Computed values

AlW2Ta (space group Fm-3m, cubic), lattice parameters set to TaW2Cu values by PBEsol => density of states within about 0.2 eV of the Fermi level 0.863 states/eV per atom, mean Fermi velocity 4.617 10⁵ m/s